Computed values

ScW5 (Cmmm) | DFT-HSE06 | calculated VBM–CBM gap 0.00 eV
La<sub>3</sub>S<sub>3</sub>Se<sub>2</sub>TeTl<sub>3</sub> (#8), [100], [010] shear strain component = +5.4% | DD-r2SCANH | calculated VBM–CBM gap 2.70 eV
Hf<sub>4</sub>O (#221) | DFT (LDA) | cell volume per atom 17.0 Å3/atom
AlMg<sub>2</sub>Ti (#22) | DFT (LDA) (remark: doubtful: it relaxed to a cell whose proportions differ from the given one's by over 8%) | cell volume per atom 18.1 Å3/atom
O<sub>2</sub>ScSn (#166), fixed InSnO<sub>2</sub> cell | DFT-HSE06 | calculated VBM–CBM gap 0.00 eV
HfZrAl4 (F-43m) | MS-B86bl | cell volume per atom 17.5 Å3/atom
CaTlSCl (R3m) | optPBE-vdW | min. optical phonon freq. at Γ (imag. as negative) 57.71 cm⁻¹
BrCl<sub>3</sub>CsMgRb (#107), (001) biaxial strain, ε = +1% | HSE06+BSE | lowest direct exciton binding energy 0.923 eV | energy of the first bright exciton 4.900 eV | 589 nm refractive index with excitonic contributions included 1.810
RaCd2Sb2 (P-3m1), at 4 GPa | HISS+SOC | cell volume per atom 31.0 Å3/atom
SrAu2AgAl2 (P-3m1) | DFT-r2SCAN | a 4.422 Å | lattice parameter c 7.503 Å | volumetric mass density 8.410 g/cm3 | nearest-neighbor distance averaged over all atoms 2.750 Å
AsBe<sub>2</sub>CaP (#107), fixed SrBe<sub>2</sub>PAs cell | DFT-PBEsol | nearest-neighbor distance averaged over all atoms 2.446 Å | ⟨d<sub>NN</sub>⟩ (Ca site, 20-fold coordination) 3.466 Å
potassium hexafluorotantalate (#148) | DFT (LDA) | E<sub>f</sub> -3.40 eV atom⁻¹
AgBaS<sub>2</sub>SeY (#63) | r2SCAN+D3(BJ)-ATM (remark: doubtful: it includes the strain energy of another functional's geometry) | E<sub>f</sub> -1.91 eV atom⁻¹
BNbSe (#166) | SCAN+rVV10 | cell volume per atom 15.1 Å3/atom
As<sub>3</sub>Ga<sub>2</sub>In<sub>2</sub>P (#156), [0001] axis strained by +3.6%, remaining dimensions unchanged | DFT-r2SCAN | E<sub>strained</sub> − E<sub>unstrained</sub> 13.54 meV/atom | axial stress under uniaxial loading (tensile positive) 4.635 GPa
LuAP (#155) | DFT-PBEsol | min. optical phonon freq. at Γ (imag. as negative) 139.2 cm⁻¹ | mean κ<sub>lat</sub> (T = 300 K) 4.795 W/mK | phonon thermal conductivity κ<sub>ph</sub> in the plane normal to c at 300 K 5.059 W/mK | lattice thermal conductivity in the c direction at 300 K 4.267 W/mK | average lattice thermal conductivity of the isotopically pure crystal at 300 K 4.795 W/mK; vs experimental value: LuAlO3 (perovskite, Pnma): thermal conductivity 11 W/(m K) (298 K, undoped, average of literature values), thermal conductivity 11 W/(m K) (single crystal, undoped, approximate literature average), thermal conductivity 11 W/(m K) (single crystal, 298 K, undoped, approximate average of literature data)
BiCu<sub>2</sub>LaO<sub>2</sub>Se<sub>2</sub> (#99) | DFT-HSE06 (remark: without LO-TO splitting) | top zone-centre optical mode 442 cm⁻¹
AgSe<sub>2</sub>Y (#164) | PET-OMAD-S+D3(BJ) (machine-learned potential) | cell volume per atom 22.0 Å3/atom
Au<sub>2</sub>Si<sub>3</sub>Sr<sub>2</sub>Zn<sub>3</sub> (#5) | DFT-PBEsol | electronic DOS in a window of about ±0.4 eV centered on the Fermi energy 0.352 states/eV per atom | maximum phonon frequency at Γ (simulation cell) 272.3 cm⁻¹
Ti3Pt3Ge2Pb (I-4m2) | PET-OMAD-S (machine-learned potential) | compression modulus 147 GPa
AsCd<sub>2</sub>P<sub>3</sub>Si<sub>2</sub> (#5) | evGW@r2SCAN | calculated VBM–CBM gap 1.86 eV
AgAlLaZn<sub>2</sub> (#44) | MACE-MPA-0 (machine-learned potential) | cell volume per atom 21.1 Å3/atom
CrF<sub>6</sub>Hg (#148) | DFT-PBEsol | electronic DOS in a window of about ±0.2 eV centered on the Fermi energy 0.820 states/eV per atom | spin polarization ratio near the Fermi energy 100 % | maximum atom-resolved spin moment 1.689 μB
fluorite cadmium(II) fluoride | PET-OMAD-S (machine-learned potential) | isotropic shear modulus μ (Hill approximation) 28.43 GPa | E<sub>VRH</sub> 78.27 GPa | elastic constant C<sub>11</sub> 175.2 GPa | elastic constant C<sub>12</sub> 71.22 GPa | elastic constant C<sub>44</sub> 18.52 GPa | maximum phonon frequency at Γ (simulation cell) 389.3 cm⁻¹; vs experimental value: shear modulus 33.01 GPa (fluorite, 295 K, Hill average of single-crystal constants, ultrasonic pulse), C11 184 GPa (fluorite, single crystal, 295 K), C12 66.2 GPa (fluorite, single crystal, 295 K), C44 21.7 GPa (fluorite, single crystal, 300 K, ultrasonic)
AgSr<sub>2</sub> (#139) | DFT-HSE06 | calculated VBM–CBM gap 0.00 eV
TaNb2VC4 (P3m1), on the lattice of TaNb2SiC4 | DFT-HSE06 | electronic DOS in a window of about ±0.2 eV centered on the Fermi energy 0.275 states/eV per atom
manganese(II) selenide (#166) | sX-LDA | magnetization M 0.00 μB/atom
AlF<sub>6</sub>Y (#225), +3% equibiaxial strain in (001), other strain components zero | HISS | calculated VBM–CBM gap 10.36 eV
C<sub>4</sub>Ta<sub>3</sub>Zr (#47) | DFT-PBEsol (remark: without LO-TO splitting) | top zone-centre optical mode 675 cm⁻¹
C2BrNO (P-1), at 1.5 GPa | SG4 | calculated VBM–CBM gap 2.73 eV
Ti4Pd (I4/mmm) | DFT-HSE06 | electronic DOS in a window of about ±0.2 eV centered on the Fermi energy 0.863 states/eV per atom
AlGeTa (#129), fixed MgTaGe cell | DFT-HSE06 | electronic DOS in a window of about ±0.2 eV centered on the Fermi energy 0.402 states/eV per atom